At the r²SCAN level, HfTa₄Si₃ in #140 shows a length of lattice vector a of 10.08 Å, a c lattice constant of 5.077 Å, a density of 12.71 g/cc, a mean nearest-neighbour distance of 2.614 Å and a shortest interatomic distance d_min of 2.539 Å.
According to r²SCAN, Hf_{Sc} in 2H-ScCuO₂ (1 out of 8) has a length of lattice vector a of 3.220 Å, a c lattice constant of 11.40 Å, a ⟨d⟩ from the doped site to its 6 NNs of 2.101 Å and a lattice volume change on a per-atom basis of 0.681 %.
At the r²SCAN level, P substituting for Sb (next to 4 Ga) in InGa4As2Sb3 in Cm (1 in 9) shows a length of lattice vector a of 7.327 Å, a unit cell dimension b of 21.20 Å, a c lattice constant of 4.220 Å, a ⟨d⟩ from the doped site to its 4 NNs of 2.424 Å and a lattice volume change on a per-atom basis of -2.329 %.
According to HSE06+D3, Se_{I} in BeZnI₄ in #5 (1 out of 24) has a length of lattice vector a of 6.085 Å, a unit cell dimension b of 6.389 Å, a c lattice constant of 11.80 Å, a ⟨d⟩ from the doped site to its 2 NNs of 2.315 Å and a lattice volume change on a per-atom basis of -1.680 %.